First-principles data

According to LDA, Au9ZnGa2 in P4/mmm, #123 has a cell volume per atom of 16.2 Å³/atom.